| Compound | Case | Method | Nuclear quadrupole coupling constant (NQCC) of gallium-69 [MHz] | Spin density integrated over the atom's Voronoi cell [electrons] |
|---|---|---|---|---|
| GaN | Hᵢ-Mn_{Ga}, charge +1, spin 2, about Cs symmetry, nucleus: Ga with 4 N at 1.94 to 1.97 Å, 3.34 Å from the atom with the most spin, mean of 2 alike | DD-PBE0 on HSE06 geometries | 7.17 | 0.010 |